Calculated properties

We ran DFT-r2SCAN on Y3Rh (space group Pnma, no. 62) and found that its volume is 27.3 Å³ per atom.